DFT results

- chlorine-terminated m-HfO2(-111) with a Cl surface density of 9.2 nm⁻², top Hf atom (originally bonded to 4 O and 3 Cl) carrying 3 CH3COO (the surface has 3 Cl fewer), 1.31 nm^2 surface supercell: r²SCAN+rVV10 (remark: includes the strain of a crowded layer) Bader charge of the Hf atom 2.69 e, total Bader charge of the ligands -2.05 e, outward displacement of the Hf atom 2.47 Å, length of the Hf atom's shortest bond to the surface 2.05 Å, number of the Hf atom's remaining bonds to the surface 3